With kinetic Monte Carlo on BEEF-vdW (Quantum ESPRESSO), we obtain for O/Ru(0001) (100 L O2 at 300 K) an O coverage of 0.76 ML. With kinetic Monte Carlo on the mean of r²SCAN and BEEF-vdW, we obtain for the O adlayer formed by exposing a monolayer of Rh on Ir(111) to 10 langmuir of O2 at 450 K an O coverage of 0.41 ML.